Computed values

Crystal, Space group, Functional, Result
ZrRh4Zn2Sn, P4/mmm, r²SCAN, NN Rh–Sn separation 2.68 angstrom; NN Rh–Zn separation 2.68 angstrom; NN Zr–Rh separation 2.72 angstrom
Rb2PdCl3F, No. 38, r2SCAN+rVV10, NN Pd–F separation 2.02 angstrom; NN Pd–Cl separation 2.27 angstrom; NN Rb–F separation 2.88 angstrom
C12H24MnN6O8, No. 2, r2SCAN+rVV10, NN H–O separation 0.98 angstrom; NN N–H separation 1.02 angstrom; NN H–C separation 1.08 angstrom; NN C–O separation 1.25 angstrom; NN N–C separation 1.32 angstrom; NN Mn–O separation 2.13 angstrom
Rb2CoBr5, Pmmm, r2SCAN+U+rVV10, NN Co–Br separation 2.49 angstrom; NN Rb–Br separation 3.53 angstrom